DFT results

compound; symmetry; method; density of states effective mass for electrons [m_e]; NC (300 K) [cm^-3]; spacing of the two lowest CBs [eV]; effective mass of holes [m_e]; hole DOS mass mdh [m_e]; 300 K effective density of valence-band states NV [cm^-3]
calcium nitride fluoride; I4_1/amd, #141; r2SCAN meta-GGA; 0.40; 6.4e+18; 0.09; 1.2; 1.8; 6.1e+19